We ran PBE on fluorite-type CoSi₂(1 1 1) (Fm3̄m) (slab thickness = 15.5 Å) and found that its mean distance to the nearest neighbour is 2.308 Å, its distance between the film's outermost nuclei is 13.73 Å and its shortest distance between two atoms is 2.288 Å.